First-principles data

Within DFT (PBE), a Pt₂GeSi(010) slab (Pmc2₁) (6.1 Å slab) is found to have an average nearest-neighbour interatomic distance of 2.387 Å, a z_max − z_min of the slab's atomic positions of 4.512 Å and a closest atom–atom distance of 2.330 Å.
Within DFT-LDA, a rhombohedral Al₄C₃(112̄0) slab (6.6 Å slab) is found to have an average nearest-neighbour interatomic distance of 1.937 Å, a z_max − z_min of the slab's atomic positions of 5.112 Å and a closest atom–atom distance of 1.908 Å.
The (100) surface of SrPd2Ge2 (I4/mmm) (8.7 Å film) was studied in r2SCAN meta-GGA, where its average nearest-neighbour interatomic distance equals 2.622 Å, its z_max − z_min of the slab's atomic positions equals 6.845 Å and its closest atom–atom distance equals 2.459 Å.
Within DFT (PBE), the (010) surface of thallium tantalum sulfide TlTaS₃ (Pnma) (3.5 Å slab) is found to have an average nearest-neighbour interatomic distance of 2.408 Å, a z_max − z_min of the slab's atomic positions of 2.764 Å and a closest atom–atom distance of 2.234 Å.
The (11-20) surface of La2ScFeO6 (P-6m2) (3.8 Å film) was studied in DFT (PBE) (remark: not the ground state), where its average nearest-neighbour interatomic distance equals 1.987 Å, its z_max − z_min of the slab's atomic positions equals 1.992 Å and its closest atom–atom distance equals 1.824 Å.
Within DFT (PBEsol), an intermetallic PtNi₂Al₃(010) slab (Cmmm) (12.3 Å slab) is found to have an average nearest-neighbour interatomic distance of 2.493 Å, a z_max − z_min of the slab's atomic positions of 10.60 Å and a closest atom–atom distance of 2.427 Å.
Within DFT (PBEsol), the (101̄0) surface of scandium indium gallium oxide ScInGa₂O₆ (P3̄m1) (8.6 Å slab) is found to have an average nearest-neighbour interatomic distance of 1.949 Å, a z_max − z_min of the slab's atomic positions of 7.984 Å and a closest atom–atom distance of 1.816 Å.
Within DFT (PBE), the (010) surface of vanadium cobalt silicide VCoSi (Pnma) (5.3 Å slab) is found to have an average nearest-neighbour interatomic distance of 2.295 Å, a z_max − z_min of the slab's atomic positions of 3.995 Å and a closest atom–atom distance of 2.230 Å.